alpha-aluminium oxide in R-3c, No. 167, N_O–Si_Al complex, charge +1, spin 1/2, about C1 symmetry, nucleus: Al with 5 O at 1.86 to 1.97 Å and 1 N at 1.93 Å, 1.93 Å from the atom with the most spin / DD-PBE0 on HSE06 geometries (remark: the isotropic part lacks core polarization) / a_iso(²⁷Al) -21.0 MHz / b(²⁷Al) = (A∥ − A_iso)/2 1.32 MHz
AlN (aluminum nitride), Ca_Al–S_N complex, charge +1, spin 1/2, about Cs symmetry, nucleus: Al with 4 N at 1.86 to 1.90 Å, 1.9 Å from the atom with the most spin, mean of 2 alike / r2SCAN on HSE06 geometries (remark: the isotropic part lacks core polarization) / a_iso(²⁷Al) -25.6 MHz / b(²⁷Al) = (A∥ − A_iso)/2 0.50 MHz